baddeleyite-type HfO2, B_{Hf} center, charge state +3, B relaxed off-center, resembling an interstitial–vacancy pair by r2SCAN meta-GGA -> off-centre shift of boron relative to the lattice site 1.27 Å
(OH + H)/Si0.5Ge0.5(100) (one Si–OH and one Ge–H per dimer, alternate sides of the row), etch step (*GeH)(*Si)2Si(OH) + HBr(g) → (*GeH)(*Si)2SiBr + H2O(g) (HBr replacing OH), scission of the 1.66 Å bond at the Si center initially coordinated by one O (1.66 Å), two Si (2.35, 2.36 Å) and one Ge (2.47 Å), 1.22 nm² cell by RPBE//r²SCAN+rVV10 (remark: not checked against measurements; one random arrangement of the alloy) -> initial-state adsorption energy Ead (negative for binding) -0.09 eV, energy of reaction for infinitely separated reactants and products -0.28 eV, ΔE (separated reactants → adsorbed products) -0.16 eV, desorption energy of the gas-phase product -0.12 eV
Co cluster (n = 3) deposited on α-cristobalite SiO2(101) with 4.9 Q³ (single) silanols per nm², lowest-energy geometry found, no chemical reaction with the support by r²SCAN+rVV10 (remark: this method missed its lab check; may include a change of the surface itself; rests on an intact structure that is metastable against reacting with the surface) -> −E_form per atom of the adsorbed cluster, relative to isolated adatoms (positive = stable) 1.05 eV, ΔE for detaching one adatom to infinite separation on the surface 1.41 eV, per-atom atomization energy of the supported cluster, to free atoms and the bare surface 1.89 eV
As vacancy near the interface of pseudomorphic Al0.25Ga0.75As on GaAs(001), d_int = 7.8 Å in Al0.25Ga0.75As (interface #2), 1NN shell: 1 Al, 3 Ga by HSE06 hybrid DFT (remark: one site in one model; a metastable level; this method missed its lab check) -> thermodynamic charge transition level ε(+3/+2) referenced to the GaAs valence band maximum 0.02 eV, E_CBM(GaAs) − ε(+3/+2) 1.23 eV, thermodynamic charge transition level ε(+3/+2) referenced to the Al0.25Ga0.75As valence band maximum 0.16 eV, E_CBM(Al0.25Ga0.75As) − ε(+3/+2) 1.41 eV, thermodynamic charge transition level ε(+1/0) referenced to the GaAs valence band maximum 0.67 eV, E_CBM(GaAs) − ε(+1/0) 0.58 eV
monoclinic Ga2O3, In_{Ga}-Ca_{Ga}, charge 0, spin 1/2, on the Ga site with 6 O at a mean 2.00 Å and the Ga site with 6 O at a mean 2.00 Å, about C1 symmetry, nucleus: Ca with 6 O at 2.14 to 2.32 Å, part of the defect, 2.32 Å from the atom with the most spin by r²SCAN on HSE06 geometries -> eQV_zz/h for ⁴³Ca -3.86 MHz, integrated spin magnetization in the atom's Voronoi volume -0.003 electrons
H-covered InN(000-1), reaction InCH3(g) + H* → InH(CH3)* (insertion in a surface bond) at a surface N atom, H on three top atoms in four, 1.30 nm² cell by HSE06-D3(BJ)//r²SCAN+rVV10 (remark: not checked against measurements) -> pre-reaction adsorption energy, negative when bound -1.52 eV, ΔE_rxn from the separated reactants to the product -0.83 eV
amorphous In-Ga-Zn-O (In:Ga:Zn = 4:1:1), O atom (bonded to 3 In and 1 Zn; 2.70 Å from the defect) at two interstitial H from a split H2 (charge 0; as one H on metal and a hydroxyl; the metals nearest to either H are In at 1.8 Å, In at 2.6 Å, In at 2.6 Å, In at 2.6 Å and In at 2.7 Å) by LAK on r²SCAN geometries (remark: such values missed their lab check; a learned potential made the glass) -> C_Q (e²qQ/h) of ¹⁷O -3.17 MHz
an extra W atom in hydrogenated amorphous silicon nitride (SiN:H) with 20% H, charge 0, mean over cells' lowest sites by r2SCAN meta-GGA (remark: the glass is a bond-switching model) -> QTAIM charge of W 1.37 e, net spin moment 1 Bohr magnetons